Simulation summary

crystal	space group	functional	remark	total energy with respect to the P-3m1 structure [meV per atom]
Hf2N	Pnnm	WC	doubtful: it includes the strain energy of another functional's geometry	-12.72
ScAgTe2	R3m, no. 160	LDA	-	18.45